Crystal & Case & Method & Remark & Closest Zr-Cu separation at the solute atom [Å] & net atomic charge of the Zr solute (Bader) [e] & μ$_{Hirshfeld}$(Zr solute) [Bohr magnetons] & Voronoi cell volume of the Zr solute [Å3] \\
\hline
Zr at the coincidence interface of Cu(111) with Ta-terminated rock-salt TaN(111) & most stable site, one solute atom per 0.72 nm², matched at 13:9 surface cells, rotated by 13.9°, TaN strained by -2.3% and -2.3% & r²SCAN & an idealized interface, with no sites tried inside the TaN; the partner has distorted & 2.58 & 1.51 & 0.00 & 13.2 \\